DFT results

With PBEsol on rescaled r²SCAN geometries, we obtain for an excess helium atom in a-Ru₅₀Ta₅₀ (one simulation cell, highest-energy saddle on the lowest-barrier system-spanning path, near neighbours Ta 1.97, 2.08, 2.09, 2.52 Å, without ZPE) (remark: not checked against measurements; for H in metallic glasses such barriers are mostly above the measured ones; a learned potential made the glass) a permeation activation energy E_perm per helium atom, from the gas phase of 3.91 eV.

Calculations on an extra O atom in amorphous Ni50Ta50 (in one cell, at the highest saddle of the easiest endless path, with nearby atoms Ni 1.88, Ta 2.05, Ta 2.07, Ta 2.15, Ta 2.59 Å away, without zero-point energy) with PBEsol on rescaled r²SCAN geometries (remark: not checked against measurements; for H in metallic glasses such barriers are mostly above the measured ones; a learned potential made the glass) yield an E_a,perm (per atom, vs. triplet O₂ gas) of -1.87 eV and an activation energy for diffusion of 1.98 eV.